Computed values

crystal  space group  system  functional  remark  result
WOF2 adspecies on the Si termination of tetragonal WSi2(112)  -  -  rev-vdW-DF2  some starts fell apart, so it may be short-lived  shortest W–Si bond length between adsorbate and surface 2.52 Å; shortest bond from adsorbate W to surface W 3.25 Å; shortest O–Si bond length between adsorbate and surface 1.67 Å; shortest O–W bond length between adsorbate and surface 2.29 Å; intra-adsorbate W–F bond length 1.92 Å; intra-adsorbate W–O bond length 2.09 Å
Ru cluster with 5 atoms on Co(0001)  -  lowest-energy structure lying parallel to the surface  RPBE  -  min. d(Ru–Ru), intracluster 2.38 Å; nearest-neighbor distance to a surface Co atom 2.37 Å; q_B(cluster) -0.50 e; net Hirshfeld spin moment of the cluster 3.0 μB; adhesion energy from a single-point free-cluster reference at the supported geometry (positive if bound) 11.16 eV
amorphous multicomponent oxide with In, Ga and Zn cations in a mole ratio of 3:1:2  -  Zn atom (bonded to 5 O at 1.95 to 2.12 Å), defect-free, melt-quenched sample 4  HSE06 on r2SCAN geometries  such values missed their lab check; a learned potential made the glass  ⁶⁷Zn quadrupolar coupling constant C_Q -19.7 MHz
reaction Mo(N(CH3)2)4* → Mo(N(CH3)2)3* + N(CH3)2* on Mo(110)  -  -  RPBE//rev-vdW-DF2  this method puts whole depositions too far uphill  reaction energy for separately adsorbed reactants and products -2.10 eV
dissociation of cyclic CH(SiCl)CHCHCHCH* into (Cp)* + SiCl* on Ni/Si-terminated NiSi(111)  -  -  optB88-vdW//rev-vdW-DF2  not checked against measurements  reaction energy for separately adsorbed reactants and products -0.77 eV
(30-31) twin boundary of WC-structured TaN  -  -  RPBE  not checked against measurements  grain boundary energy 2.079 J/m²
gas-phase abstraction Ir(MeCp)(chd) + OH → Ir(cyclo[CH2CHCHCHCHCH])(MeCp) + H2O  -  chd: 1,3-cyclohexadiene  ωB97X-D3(BJ)  -  partial atomic charge (Hirshfeld) on Ir in product 1 0.15 e; new O–H bond length in the second product 0.96 Å; Mayer bond order of the new O-H bond in the second product 1.00; partial atomic charge of oxygen in the second product (Hirshfeld method) -0.33 e
ZrO2  P42/nmc  vanadium (V, which isn't a vacancy) on Zr's site, with the pure elements as reservoirs  rev-vdW-DF2 with HSE06 band edges  not checked against measurements  defect formation energy with E_F halfway between the VBM and CBM 3.66 eV; energetically most favorable charge state, Fermi level halfway between VBM and CBM 1 e
cyclo-C(CH3)(NCH3)N(CH3)Si adsorption structure on Ir(111)  -  -  rev-vdW-DF2  -  shortest N–Ir bond length between adsorbate and surface 2.13 Å; shortest C–Ir bond length between adsorbate and surface 2.17 Å; shortest Si–Ir bond length between adsorbate and surface 2.29 Å; maximum C-N bond length within the adsorbate 1.50 Å; C–C bond length in the adsorbate 1.53 Å; intra-adsorbate C–Si bond length 2.41 Å
reduced-density amorphous InGaZnO4 (ρ = 5.53 g cm⁻³)  -  O atom (bonded to 1 In, 1 Ga and 1 Zn; 2.75 Å from the defect) at an O vacancy holding two H (charge 0; as two H on metals; the missing O was bonded to 1 Ga and 2 Zn; nearest metals Zn at 1.7 Å, Ga at 2.2 Å, Zn at 2.6 Å, Zn at 3.3 Å and Ga at 3.7 Å)  DFT-r2SCAN  not checked against measurements; a learned potential made the glass; includes a lasting rearrangement of the glass; with the core hole its sign may differ  initial-state ΔBE(O 1s) vs. the O mean in the defect-free film -0.76 eV; O 1s BE shift (initial state only, same atom, defective minus pristine) -0.28 eV
a free-standing (110) film of 10 cation layers cut from rock salt (Fm-3m) MgO  -  bare  PBEsol in Quantum ESPRESSO on r2SCAN+rVV10 geometries  not checked against measurements  γ_surf (mean of both faces) 2.34 J/m²
Ga–As bond oxidation in Ga(OH)2(H2O)-AsH2 (GaAs cluster model) by aqueous Br2  -  3 additional explicit water molecules, 1 M etchant, stepwise oxidation  r2SCAN-D4/SMD//B3LYP-D4  this method missed its lab check; rough, as its top isn't a saddle; the metal has fewer neighbors than in many solids, so may react far more easily than its film; the metal may hold too few waters; ωB97M-V's barriers on metals are below measured ones  Gibbs free energy of activation ΔG‡ at 25 °C for the greatest climb from the reactants or any previously reached minimum 12.1 kJ/mol; log10 of the Eyring rate constant per bond (s⁻¹) at 25 °C and 1 M etchant 10.7
heavily hafnium-doped β-Ga2O3 (C2/m) with dopants occupying 8.33% of the gallium sites (3.2×10²¹ atoms/cm³)  -  neutral dopant in a periodic supercell, site coordinated by 6 O, undoped r2SCAN lattice parameters, without SOC  HSE06 on r2SCAN geometries  this method missed its lab check  theoretical energy gap change due to doping, between the band edges of host character -0.027 eV
non-polar orthorhombic (Pbcn) ZrO2 with Sc on 12.5% of the cation sites and F on 6.25% of the anion sites  -  stress-free, one quasi-random Zr28Sc4O60F4 cell  r2SCAN+rVV10  not checked against measurements  shortest pseudocubic lattice parameter 5.009 Å; intermediate pseudocubic lattice constant 5.197 Å; longest pseudocubic lattice constant 5.632 Å
gaseous Rh(NO)  -  name: nitrosylrhodium  CCSD(T)//ωB97X-D3(BJ)  not checked against measurements  vertical IP 8.28 eV; adiabatic electron affinity (AEA) 0.97 eV; E(neutral) − E(anion) at the anion's equilibrium geometry 1.04 eV
silanol-terminated α-cristobalite SiO2(101) (4.9 single silanols/nm²) with 4.9 OH/nm² replaced by F  -  A = 1.63 nm² per surface cell  r2SCAN+rVV10  -  number of back bonds broken in the simulation cell 0.0